crystal  theory  remark  result  experiment
P63/mmc Mg(0001) on a P21/c ZrO2(110) substrate  r²SCAN+rVV10 with HSE06 band edges  this method failed a lab check: a barrier's change between two metals on one substrate  electron Schottky barrier 0.805 eV; hole Schottky barrier 4.40 eV  Mg on ZrO2: Schottky barrier for electrons = 2.6 eV (ALD film on (100) Si, internal photoemission)
P63/mmc Hf(10-10) on a R-3m BaGeF6(01-12) substrate  r²SCAN+rVV10 with HSE06 band edges  this method failed a lab check: a barrier's change between two metals on one substrate  electron Schottky barrier 1.28 eV; hole Schottky barrier 7.28 eV  -
Mg on CdSe(0001)  r²SCAN with HSE06 band edges  this method failed a lab check: a barrier's change between two contacts on one III–V crystal; this method failed a lab check: a barrier's change between two nitrides or other such compounds on Si or Ge  electron Schottky barrier -0.297 eV; hole Schottky barrier 1.71 eV  -
Im-3m Na(111) on a R-3m CaGa2As2(10-14) substrate, coincidence cell 2  r²SCAN+rVV10 with HSE06 band edges  this method failed a lab check: a barrier's change between two metals on one substrate  electron Schottky barrier 0.735 eV; hole Schottky barrier -0.332 eV  -
Pm-3m ErMg(111) on a R-3 In6WO12(0001) substrate  r²SCAN+rVV10 with HSE06 band edges  this method failed a lab check: a barrier's change between two metals on one substrate; 4f levels left out  electron Schottky barrier -0.369 eV; hole Schottky barrier 4.09 eV  -
Fm-3m Rh(111) on P-3m1 Ba3MgNb2O9(11-20)  r²SCAN+rVV10 with HSE06 band edges  this method failed a lab check: a barrier's change between two metals on one substrate  electron Schottky barrier 0.830 eV; hole Schottky barrier 3.43 eV  -
Sc contact on InAlP2(001)  r²SCAN with HSE06 band edges  this method failed a lab check: a barrier's change between two contacts on one III–V crystal; this method failed a lab check: a barrier's change between two nitrides or other such compounds on Si or Ge  electron Schottky barrier 0.632 eV; hole Schottky barrier 1.60 eV  -
P63/mmc Re(10-10) on a C2/m In2Si2O7(110) substrate  r²SCAN+rVV10 with HSE06 band edges  this method failed a lab check: a barrier's change between two metals on one substrate  electron Schottky barrier 0.548 eV; hole Schottky barrier 4.23 eV  -
P-6m2 WC(10-10) on a Fdd2 PdF4(010) substrate  r²SCAN+rVV10 with HSE06 band edges  this method failed a lab check: a barrier's change between two metals on one substrate  electron Schottky barrier 0.976 eV; hole Schottky barrier 1.98 eV  -
Au(100)/ZrSe3 monolayer  r²SCAN+rVV10 with HSE06 band edges  the sheet didn't stay whole; this method failed a lab check: a barrier's change between two contacts, against spectra  electron Schottky barrier 0.509 eV; hole Schottky barrier 0.714 eV  -
Fm-3m ScSb(100) on C2/c Bi2Se3O10(110), fit 2  r²SCAN+rVV10 with HSE06 band edges  this method failed a lab check: a barrier's change between two metals on one substrate  electron Schottky barrier 0.683 eV; hole Schottky barrier 4.01 eV  -
Fm-3m Ir(110) on P-3m1 SrMg2Sb2(10-11), fit 2  r²SCAN+rVV10 with HSE06 band edges  this method failed a lab check: a barrier's change between two metals on one substrate  electron Schottky barrier 0.569 eV; hole Schottky barrier 0.726 eV  -
Pb(111) on HfO2(110) (polar orthorhombic hafnia structure)  r²SCAN+rVV10 with HSE06 band edges  -  electron Schottky barrier 2.62 eV  -
R-3m PdCoO2(0001) on P4/nmm TmOI(001), fit 2  r²SCAN+rVV10 with HSE06 band edges  this method failed a lab check: a barrier's change between two metals on one substrate; 4f levels left out  electron Schottky barrier 1.14 eV; hole Schottky barrier 2.88 eV  -
Fm-3m VN(100) on a Fd-3m Si(100) substrate  r²SCAN+rVV10 with HSE06 band edges  this method failed a lab check: a barrier's change between two metals on one substrate  electron Schottky barrier 0.725 eV; hole Schottky barrier 0.390 eV  -
Pm-3m FeCo(110) on a F-43m InP(110) substrate  r²SCAN+rVV10 with HSE06 band edges  this method failed a lab check: a barrier's change between two metals on one substrate  electron Schottky barrier 0.0979 eV; hole Schottky barrier 1.28 eV  -
P4/mmm FePt(100) on R-3c LaAlO3(10-14)  r²SCAN+rVV10 with HSE06 band edges  this method failed a lab check: a barrier's change between two metals on one substrate  electron Schottky barrier 1.58 eV; hole Schottky barrier 3.67 eV  -
NiGe contact on ZnS(110)  r²SCAN with HSE06 band edges  this method failed a lab check: a barrier's change between two contacts on one III–V crystal; this method failed a lab check: a barrier's change between two nitrides or other such compounds on Si or Ge  electron Schottky barrier 1.66 eV; hole Schottky barrier 1.70 eV  -
Fm-3m Ag(111) on a P63mc MgTe(11-20) substrate, coincidence cell 2  r²SCAN+rVV10 with HSE06 band edges  this method failed a lab check: a barrier's change between two metals on one substrate  electron Schottky barrier 1.51 eV; hole Schottky barrier 1.60 eV  -
P4/nmm ZrS(001) on a P-1 HfZrO4(001) [baddeleyite (001)] substrate  r²SCAN+rVV10 with HSE06 band edges  this method failed a lab check: a barrier's change between two metals on one substrate  electron Schottky barrier 0.731 eV; hole Schottky barrier 4.64 eV  -
Fm-3m Ag(100) on a P-4m2 AlInAs2(112) [zincblende (110)] substrate, coincidence cell 4  r²SCAN+rVV10 with HSE06 band edges  this method failed a lab check: a barrier's change between two metals on one substrate  electron Schottky barrier 0.658 eV; hole Schottky barrier 0.740 eV  -
monolayer MoTe2 on Cu(110)  r²SCAN+rVV10 with HSE06 band edges  this method failed a lab check: a barrier's change between two contacts, against spectra  electron Schottky barrier 0.492 eV; hole Schottky barrier 0.884 eV  -
Pm-3n V3Sb(100) on Pnma GeS(100), fit 2  r²SCAN+rVV10 with HSE06 band edges  this method failed a lab check: a barrier's change between two metals on one substrate  electron Schottky barrier 0.977 eV; hole Schottky barrier 0.711 eV  -
Fm-3m Cu(100) on an Immm Rb2PtS2(001) substrate  r²SCAN+rVV10 with HSE06 band edges  this method failed a lab check: a barrier's change between two metals on one substrate  electron Schottky barrier 1.91 eV; hole Schottky barrier 0.495 eV  -